Computed values

Q: What does ωB97M-V/SMD//B3LYP-D4 with no outer waters give for [Cu(C2H8N2)(OH)(H2O)2]⁺(aq) (square pyramidal, doublet, ligand bound by 2 amine N; ligand, in any protonation state: ethylenediamine)?
A: The HOMO level is -9.433 eV, the lowest unoccupied MO energy (orbital may be spatially diffuse) is 0.002 eV, the ΔG_solv (implicit solvent) is -319.9 kJ mol⁻¹ and the μ about the COM is 8.34 D.

Q: What does a collision-limit estimate on PBE0-D3(BJ) give for the gas-phase reaction [GaHMe2]2 → 2 GaHMe2 (remark: not checked against measurements)?
A: The common logarithm of an upper bound on the high-pressure-limit rate constant in s⁻¹ at 200 °C is 7.6, the common logarithm of an upper bound on the high-pressure-limit rate constant in s⁻¹ at 300 °C is 9.6 and the common logarithm of an upper bound on the high-pressure-limit rate constant in s⁻¹ at 400 °C is 11.0.

Q: What does PBEsol ΔSCF on HSE06 geometries give for an added N atom (bonded to 3 Si at 1.76 to 1.85 Å; 1.1 Å into the Si from the interface) at a Si dangling bond (backed by three Si, a centre of the Pb family) with N in place of the Si (charge 0; 1.1 Å into the Si from the interface) in a stack of SiO2 on Si(001) (model 3) (remark: atoms' shifts narrowly missed their lab check; one small model of the interface)?
A: The N 1s BE (vs. Si VBM, calibrated to one measured peak) is 397.64 eV.

Q: What does r²SCAN+rVV10 give for the reaction Al* + 3 F* + 2 CH3OH(g) → Al vacancy + AlF(OCH3)2(g) + 2 HF(g) at a top Al atom (originally bonded to 3 O and 3 F) on F-terminated α-Al2O3(0001) (15.3 F/nm²) (1.37 nm^2 surface supercell) (remark: this method missed its lab check on which materials etch)?
A: The energy of the overall reaction per atom removed is 5.86 eV.

Q: What does LAK + Boltzmann transport with a constant mean free path give for Li2La2Si3 (Cmcm) (r2SCAN structure, axes a < c < b) (remark: the same calculation in r2SCAN missed its lab check; the mean Hall coefficient's sign depends on the scattering that is assumed; so anisotropic that a polycrystal's value can lie far from the mean)?
A: The low-field Hall coefficient R0 for H ∥ a at T = 295 K is -41.0 ×10⁻¹⁰ m³/C, the ordinary RH (B ∥ b, B → 0, 295 K) is 11.7 ×10⁻¹⁰ m³/C, the ordinary weak-field Hall coefficient at 295 K with the field along the c axis (negative for electron-like carriers) is -19.0 ×10⁻¹⁰ m³/C and the 295 K ordinary Hall coeff. (low field, avg. over directions, − for electrons, + for holes) is -16.1 ×10⁻¹⁰ m³/C.

Q: What does PBEsol ΔSCF on r²SCAN geometries give for Ba on Hf's site in monoclinic HfO2 (P21/c) (charge -2, atom: O with 2 Hf at 1.94 to 2.04 Å and 1 Ba at 2.40 Å, 2.4 Å from the defect) (remark: such values missed their lab check)?
A: The O 1s BE shift referenced to the same crystallographic site in the pristine host is -1.04 eV and the O 1s BE shift referenced to the mean over O sites in the pristine host is -1.28 eV.

Q: What does HSE06 hybrid DFT give for missing O atom with N added, near the boundary of amorphous SiO2 on amorphous InGaZnO4 (model 2) (at a depth of 1.2 Å in amorphous InGaZnO4 from interface 1) (remark: one site in one model; the defect moves or rebonds away from this site; a nearby site is lower; a lower structure may be missing; not checked against measurements)?
A: The binding energy of N relative to a free N atom (positive if bound), charge state +2 before and after binding is 1.53 eV, the Eb(N) at EF = midgap of a-InGaZnO4 (vs. free N atom, Eb > 0 means bound) is 1.86 eV and the energy required to remove the N atom to a free atom, with the Fermi level at the CBM of amorphous InGaZnO4 is 3.75 eV.

Q: What does HSE06 hybrid DFT give for C on P's site in zinc-blende InP (F-43m) (in its lowest form at each charge)?
A: The relaxation volume in charge state -1 with the Fermi level at the valence band maximum is -22.5 Å³, the relaxation volume for q = -1, EF at the CBM is -36.6 Å³, the strain derivative of the defect formation energy, dE_f/dε, for biaxial tension in the (001) plane, q = -1, EF at the VBM is 90 meV/% and the slope of defect formation energy vs. tensile strain, uniaxial stress along [110], charge -1, Fermi level at the valence band edge is 45 meV/%.